Q: What does r2SCAN give for rhombohedral HfNb3O6 (space group #148)?
A: The electric field gradient Vzz at Hf is 10.7 ×10²¹ V/m², the quadrupole asymmetry parameter for hafnium is 0.00, the absolute value of the nuclear quadrupole coupling constant of hafnium is 870 MHz, the Hf NQR frequency ν_NQR (highest line) is 186 MHz, the electric field gradient Vzz at Nb is 5.14 ×10²¹ V/m² and the quadrupole asymmetry parameter for niobium is 0.59.

Task: estimate the r2SCAN+rVV10 result for monoclinic Rb2NaIn3Br6 (space group #12).
Answer: electron effective mass me* at 4° from a 0.39 mₑ, electron effective mass along [010] 0.42 mₑ and effective electron mass at 4° to the ab-plane normal 0.68 mₑ

Task: estimate the r2SCAN+U shifted to the HSE06 gap result for monoclinic Na2CaUO4 (space group #10).
Answer: refractive index in the long-wavelength limit 1.89, ε∞ 3.57, RI at 589 nm 1.96, static electronic birefringence 0.184, birefringence at a wavelength of 589 nm 0.281 and direct absorption onset at α = 1 μm⁻¹ 2.70 eV

Task: estimate the r2SCAN+rVV10 shifted to the HSE06 gap result for orthorhombic RbK2MgCl5 (space group #71).
Answer: real part of the refractive index for E ∥ a at 589 nm 1.61, nb(589 nm) 1.60 and RI at 589 nm (along c) 1.61